Simulation summary

Calculations on a C atom occupying a S lattice site (C_S) (site 1 of 2) in 4H-zinc sulphide (1 in 16) with B3PW91 (remark: doubtful) yield a net spin moment of the cell of 2 μB.
Calculations on Se substituting for Cl in LiH3N3C3O3Cl [R3m] (1 in 4) with TASK yield a net spin moment of the cell of 0.999 μB and a largest spin moment on one atom of 0.554 μB.